Calculated properties

DFT (LDA) gives (Zn, Zr)-codoped w-AlN with Zn on 16.7% and Zr on 16.7% of cation sites ((0001) film, equibiaxial strain +3%, one SQS realization (Al32Zn8Zr8N48), lowest unconstrained path found for polarization switching in 48 f.u.) (remark: not checked against measurements) a ΔE_sw (switching barrier) of 55.4 meV per formula unit.
binary-encounter-Bethe (BEB) theory on G0W0 levels//ωB97X-D3(BJ) gives gaseous MgBr(OH) (name: bromo(hydroxo)magnesium) (remark: not checked against measurements) a total electron impact ionisation cross-section at 100 eV of 8.56 Å², a total electron impact ionisation cross-section at 200 eV of 6.55 Å², a total electron impact ionisation cross-section at 500 eV of 3.75 Å² and a total electron impact ionisation cross-section at 1000 eV of 2.25 Å².
ωB97M-V/SMD//B3LYP-D4 predicts that hydrolytic Si–N scission by the acid H3O⁺(aq) in a Si(NH2)3-NH2 cluster representing silicon nitride (with 4 extra explicit water molecules and 1 M etchant, via an associative route) (remark: this method missed its lab check) has a ΔG(separated reactants → product complex) at 25 °C of -132.2 kJ mol⁻¹.
rev-vdW-DF2 predicts that the band of the in-plane vibration of H bonded to three Rh (the lower in wavenumber of 2 such; one mode per cell) at the reacting site before the step Me* + H* → CH4 (earlier: CH4 dissociates at a bond to H) on pristine Rh(111) (supercell cross-section 1.0 nm²) (remark: not checked against measurements) has a surface-normal component of the infrared intensity per cell of 0.0 km/mol.
LAK on r²SCAN geometries predicts that an O atom (bonded to 2 In and 1 Zn; 2.63 Å from the defect) at an O vacancy holding one H (charge +1; as H on metal; the missing O was bonded to 3 In and 1 Zn; nearest metals In at 1.8 Å, Zn at 2.0 Å, In at 2.2 Å, Ga at 3.5 Å and Zn at 3.7 Å) in a-InGaZnO (In:Ga:Zn = 2:1:2) (remark: such values missed their lab check; a learned potential made the glass; includes a lasting rearrangement of the glass) has a C_Q (e²qQ/h) of ¹⁷O of 5.17 MHz.
DFT-r2SCAN predicts that SiO2 (space group P42/mnm) (rutile-type structure, in tension along [001], other stresses relaxed) (remark: not checked against measurements; approximate; only a few wavevectors were tested) has an ideal strength (true stress, limited by phonon instability) of 59.5 GPa and a relative elongation ΔL/L_0 at the first loss of stability of 15.8 %.
HSE06 on r²SCAN geometries gives a Ga atom (bonded to 4 O; 3.09 Å from the defect) at interstitial H (charge -1; as a hydroxyl; nearest metals Ga at 2.4 Å, Zn at 2.6 Å, In at 3.0 Å, Ga at 3.1 Å and Ga at 3.5 Å) in amorphous In-Ga-Zn oxide (In:Ga:Zn = 1:2:1) (remark: such values missed their lab check; a learned potential made the glass; it may ionize in a larger cell; metals trap two of the electrons, and in HSE06 such forms are almost never as stable as charge +1; the sign means little, as η is near 1) a ⁷¹Ga quadrupolar coupling constant C_Q of 17.1 MHz.
HSE06 at r²SCAN's lattice predicts that a complex of substitutional strontium on the hafnium site and substitutional nitrogen on the oxygen site in hafnium zirconate (space group Pc) (orthorhombic (polar), (001) planes occupied alternately by Hf and Zr, defect charge +1, O site with CN = 3, C1 local symmetry) has an average distance between the defect N atom and 2 neighboring O atoms of 1.442 angstrom.
DFT-r2SCAN gives an O atom (bonded to 1 In and 3 Ga at 1.90 to 2.59 Å) in amorphous ternary oxide containing indium and gallium in a mole ratio of 1 to 2 (quenched structure 3, no defects) (remark: such values missed their lab check; a learned potential made the glass) a C_Q (e²qQ/h) of ¹⁷O of 3.90 MHz and an EFG asymmetry parameter η of 0.29.
harmonic transition-state theory on r²SCAN+rVV10//rev-vdW-DF2 gives the reaction (CH3)2NNH2* → CH3N(CH2)NH2* + H* on Ir(111) precovered with 2.9 PF3 per nm² (1.03 nm² cell) (remark: the same calculation in rev-vdW-DF2 missed its lab check on clean surfaces' barriers; any barrier to entering the layer is left out; may be too fast, as any rise to the separated fragments isn't counted) a log10 of the reactive sticking probability at 300 °C, assuming no blocking by the layer of 0.0.
HSE06 on r²SCAN geometries gives F-43m CdTe containing 4.5×10²⁰ cm⁻³ of Br_Te defects (3.12% of Te sites) (neutral dopants in a periodic supercell, lattice constants fixed at the undoped r2SCAN+rVV10 values, without SOC) (remark: not checked against measurements) a root-mean-square matrix element for electron scattering by dopants, multiplied by the cell volume, at wavevector transfer 0.48 Å⁻¹ and 1.21 eV from the band edge of 96 eV Å³.
DFT-r2SCAN predicts that substitutional technetium on the aluminum site in α-aluminum(III) oxide (space group R-3c) (total magnetic moment 3 μB for q = +1 and 2 μB for q = 0) (remark: from an extrapolated curve; such barriers missed their lab check, and real ones can be far lower) has a classical electron-capture energy barrier from the crossing of the configuration-coordinate curves, initial charge +1 of 1.88 eV.
r²SCAN+rVV10 gives Si2Cl6 adsorbate on the (110) face of fluorinated rutile SnO2, 4.7 terminal F/nm² and 4.7 bridging F/nm² (molecular adsorption, coverage 0.78 nm⁻²) (remark: not checked against measurements; depends on the slab's thickness; at best metastable, as a reacted form is lower in r2SCAN+rVV10) an energy of adsorption, negative when adsorption is favorable of -0.64 eV.
r²SCAN+rVV10 predicts that a shorted capacitor of polar (Pca21) ZrO2 (001) between Ti-ended TiN(111) electrodes (8 cation planes thick, rock-salt TiN strained to fit the film, abrupt single-domain model, polarization counted from cubic fluorite, with 1/2 N added for each outermost cation at its top interface, polarized toward the top interface, at the interface that the polarization points toward) (remark: not checked against measurements; the film reconstructed here) has a d(outermost film cations–first electrode plane) of 2.69 angstrom, a buckling of the interfacial electrode plane of 0.24 angstrom, an areal Bader charge density of the nearer half of the electrode of 9.53 e/nm², an average net Bader charge of the outermost N in the film of -1.84 e, an average net Bader charge of the outermost O in the film of -1.38 e and a z(outermost N) − z(outermost cations) in the film (z pointing outward) of 1.36 angstrom.
DFT-r2SCAN predicts that platinum dialuminide (space group Fm-3m) (fluorite structure, uniaxial tension along [210], all other stress components relaxed) (remark: past the first instability in r2SCAN) has an interatomic distance for the most elongated Al–Al neighbor pair under 25% tensile strain of 3.697 angstrom, an interatomic distance for the most elongated Al–Al neighbor pair under 27.5% tensile strain of 3.761 angstrom, an interatomic distance for the most elongated Al–Al neighbor pair under 30% tensile strain of 3.825 angstrom, an interatomic distance for the most elongated Al–Al neighbor pair under 32.5% tensile strain of 3.886 angstrom, an interatomic distance for the most elongated Al–Al neighbor pair under 35% tensile strain of 3.939 angstrom and an interatomic distance for the most elongated Al–Al neighbor pair under 37.5% tensile strain of 3.983 angstrom.
DFT-r2SCAN gives an In atom (bonded to 6 O at 2.11 to 2.25 Å) in amorphous ternary oxide containing indium and gallium in a mole ratio of 3 to 1 (quenched structure 6, no defects) (remark: such values missed their lab check, which had only other elements; a learned potential made the glass) a quadrupole coupling constant C_Q of ¹¹⁵In of 148 MHz and an EFG asymmetry parameter η of 0.69.
RPBE on rescaled r²SCAN geometries predicts that a suspended (110)-oriented film, 0.48 nm in thickness, of hafnium(III) nitride (space group Fm-3m) (3-layer slab at 300 K, current in the [1-10] direction) (remark: not checked against measurements) has a width-normalised ballistic conductance for a chemical potential shift of -0.2 eV of 5.99 G₀/nm, a width-normalised ballistic conductance for a chemical potential shift of -0.1 eV of 6.30 G₀/nm, a width-normalised ballistic conductance for a chemical potential shift of +0.1 eV of 6.51 G₀/nm and a width-normalised ballistic conductance for a chemical potential shift of +0.2 eV of 5.75 G₀/nm.
r²SCAN on HSE06 geometries gives a substitutional titanium impurity in carbon (space group Fd-3m) (charge +1, spin 1/2, about C1 symmetry, nucleus: Ti with 12 C at 1.81 to 2.61 Å, part of the defect and with the most spin) a Voronoi spin population of the atom of 0.153 electrons.
PBEsol ΔSCF on r²SCAN+rVV10 geometries gives a Hf atom (bonded to O and 11 C, and to O of the surface) of intact adsorbed Hf(MeCp)2Me(OMe) on Ru(0001)-(2×2) with 0.25 ML of O in hcp sites (surface coverage 0.57 nm⁻²) (remark: not checked against measurements; at best metastable, as a reacted form is lower; less sure for a transition metal in a compound) a core-level Hf 4f7/2 binding-energy shift (relative to Hf bonded to O and 11 C in gaseous Hf(MeCp)2Me(OMe), after adding the adsorbate-free surface's work function) of 0.30 eV.
LAK ΔSCF on r²SCAN geometries predicts that an O atom (neighbours Ga at 1.88 Å (which has 4 O), Zn at 2.07 Å (4 O), In at 2.10 Å (4 O), Zn at 2.49 Å (5 O); 2.48 Å from the defect) at an O vacancy (charge +2; the missing O was bonded to 1 In, 1 Ga and 2 Zn; nearest metals In at 2.2 Å, Zn at 2.3 Å, Ga at 2.5 Å, Zn at 2.6 Å and In at 3.6 Å) in a-InGaZnO (In:Ga:Zn = 3:2:1) (remark: not checked against measurements; a learned potential made the glass; includes a lasting rearrangement of the glass; without the cell's charged background, about 0.2 eV higher per unit of positive charge) has an E_B(O 1s) − ⟨E_B(O 1s, defect-free film)⟩ of 1.09 eV.
r²SCAN+rVV10 predicts that the reaction OH* + phenol → OPh* + H2O (surface group's replacement) on hydroxylated hexagonal La2O3(0001), with 10.0 OH per nm² (1.20 nm² cell) (remark: the product isn't quite the equation's) has a change in zero-point energy from the separated reactants to the separated products of -0.08 eV.
r²SCAN+rVV10 predicts that the reaction B-C + CH3OH → B-OCH3 + H-C of one molecule with one B-C bond in non-crystalline SiBCN with 8 atom % H (represented by Si28B24N54C8H10) (at one 1.65 Å bond picked for a low transition state, with the attacked B bonded to 2 N and 1 C, and the leaving C to 3 B and 1 Si at angles of 103°, 113° and 117° to the bond, with the molecule beside it, before it reacts) (remark: the glass is a bond-switching model) has a partial charge of the attacked boron from Bader analysis of 2.15 e, an atoms-in-molecules (AIM) net charge of the leaving carbon of -2.59 e, a Bader charge of the oxygen from the molecule of -1.24 e and a q_Bader(transferred H) of 0.65 e.
HSE06 on r²SCAN geometries predicts that BP (space group F-43m) doped with Ge to 2.7×10²¹ cm⁻³ (6.25% substitution of P) (neutral dopants in a periodic supercell, undoped r2SCAN lattice parameters, without SOC) (remark: not checked against measurements) has a Fermi level depth below the valence band maximum (undoped host, rigid-band approximation, same hole concentration) of 0.554 eV and a rigid-band DOS at E_F of the host at the same p-type carrier concentration of 7.7e+21 per eV per cm³.
LAK on r²SCAN geometries gives an O atom (bonded to 3 In; 3.27 Å from the defect) (the higher in coupling of 2 such) at interstitial H (charge -1; as a hydroxyl; nearest metals In at 2.7 Å, In at 2.8 Å, In at 2.9 Å, In at 3.2 Å and In at 3.7 Å) in amorphous In2O3 (remark: such values missed their lab check; a learned potential made the glass; metals trap two of the electrons, and in HSE06 such forms are almost never as stable as charge +1) a C_Q (e²qQ/h) of ¹⁷O of 5.80 MHz.